Simulation summary

| Compound | Symmetry | Case | lab value | Theory | Remark | Result |
|---|---|---|---|---|---|---|
| YScN2 | P4/mmm | - | - | LDA | - | polycrystalline shear modulus in the Voigt-Reuss-Hill approximation 149.7 GPa; Hill-averaged Young's modulus 359.4 GPa; C11 395.1 GPa; C12 107.5 GPa; C13 95.07 GPa; C33 412.7 GPa |
| chalcopyrite ZnGeAs2 | I-42d | +1.5% uniaxial strain along [001], other dimensions held | - | PET-OMat-S (machine-learned potential) | - | wavenumber of the lowest-lying optical phonon at the Brillouin zone centre (negative if imaginary) 71.63 cm-1 |
| monoclinic Sc₂GaAlO₆ | Cm, no. 8 | uniaxial strain ε = -3% along [010] | - | HSE06 | - | computed minimum direct band gap 4.639 eV |
| HfTa3O8 | R-3 | at 4.5 GPa | - | PBEsol | - | computed bandgap 0.0 eV |
| monoclinic BaLaBi₂Sb₂ | Cm, no. 8 | - | - | PET-OMAD-S (machine-learned potential) | - | wavenumber of the lowest-lying optical phonon at the Brillouin zone centre (negative if imaginary) 40.26 cm-1 |
| orthorhombic NbCl₅ | Immm, no. 71 | - | NbCl5 (C2/m): formation enthalpy -798 kJ/mol | PBE+D3(BJ) | - | formation energy from the elements -0.9 eV/atom |
| orthorhombic Hf₂ZrTi₂N₅ | Imm2, no. 44 | +0.8% biaxial strain parallel to (100) | - | r2SCAN | - | volume per atom 11 A^3/atom |
| Ag6STeI2 | C2 | -2.25% uniaxial strain along [001], other dimensions held | - | PBE | - | average nearest-neighbor distance 2.674 Å; minimum first-shell coordination distance d_min of Ag 2.522 Å; distance from silver to the furthest atom in its first coordination sphere 3.037 Å |
| rhombohedral In₂NAs | R3m, no. 160 | +1% biaxial strain parallel to (112̄0) | - | PBE | - | DOS within ~0.2 eV of EF 0.209 states/eV per atom; total energy per atom referenced to zero strain 1.623 meV atom⁻¹; mean in-plane stress σ∥ (positive = tensile) 1.139 GPa |
| trigonal Al₂PAs | P3m1, no. 156 | - | - | HSE06 | - | computed bandgap 2.4 eV |
| monoclinic Ga₇BN₈ | Pm, no. 6 | - | - | r2SCAN | without LO-TO splitting | highest Γ-point phonon frequency 785 cm-1 |
| orthorhombic Si₂GeO₆ | C222, no. 21 | -1% biaxial strain parallel to (001) | - | PBE | - | volume per atom 15 A^3/atom |